{"compound": "Zr2TeSe3Cl4", "space_group": "Cm", "method": "DFT-r2SCAN", "remark": "doubtful: it includes the strain energy of another functional's geometry", "ΔE_mix vs. C2/m ZrSe2Cl2 and C2/m ZrTe2Cl2 [meV per atom]": -10.24}